First-principles data

According to DFT-HSE06, Sr on Hf's site in monoclinic HfO2 (P21/c) (charge -1, spin 1/2, about C1 symmetry, nucleus: O with 2 Hf at 2.02 to 2.09 Å, 1 O at 2.09 Å and 1 Sr at 2.38 Å, with the most spin) (remark: this charge is never the stable one) has a smallest-magnitude principal value of the ¹⁷O hyperfine tensor of 36.9 MHz, a principal component of A(¹⁷O) with the second-largest magnitude of 38.7 MHz, a largest-magnitude principal value of the ¹⁷O hyperfine tensor of -236 MHz and a core contribution to the ¹⁷O Fermi contact term of 78.5 MHz.

According to DFT-HSE06, Os replacing Ti (Os<sub>Ti</sub>) in rutile TiO<sub>2</sub> (charge -1, spin 1/2, about C2h symmetry, nucleus: O with 3 Ti at 1.95 to 1.96 Å, 4.09 Å from the atom with the most spin, mean of 4 alike) has a smallest-magnitude principal value of the ¹⁷O hyperfine tensor of 0.14 MHz, a principal component of A(¹⁷O) with the second-largest magnitude of 0.17 MHz, a largest-magnitude principal value of the ¹⁷O hyperfine tensor of -0.94 MHz and a core contribution to the ¹⁷O Fermi contact term of 0.16 MHz.

According to DFT-HSE06, W on Hf's site next to Y on Zr's site in HfZrO4 (Pc) (polar orthorhombic phase, Hf and Zr in alternate (001) planes, charge -1, spin 1, about C1 symmetry, nucleus: O with 1 W at 2.10 Å, 2 Zr at 2.15 to 2.30 Å and 1 Hf at 2.22 Å, 2.1 Å from the atom with the most spin) has a smallest-magnitude principal value of the ¹⁷O hyperfine tensor of 0.73 MHz, a principal component of A(¹⁷O) with the second-largest magnitude of -1.81 MHz, a largest-magnitude principal value of the ¹⁷O hyperfine tensor of 5.12 MHz and a core contribution to the ¹⁷O Fermi contact term of 1.23 MHz.

According to DFT-HSE06, Cu replacing Mg (Cu<sub>Mg</sub>) in rock-salt MgO (charge 0, spin 1/2, about D4h symmetry, nucleus: O with 5 Mg at 2.06 to 2.10 Å and 1 Cu at 2.16 Å, 2.16 Å from the atom with the most spin, mean of 4 alike) has a smallest-magnitude principal value of the ¹⁷O hyperfine tensor of -4.63 MHz, a principal component of A(¹⁷O) with the second-largest magnitude of -4.65 MHz, a largest-magnitude principal value of the ¹⁷O hyperfine tensor of -18.5 MHz and a core contribution to the ¹⁷O Fermi contact term of 3.07 MHz.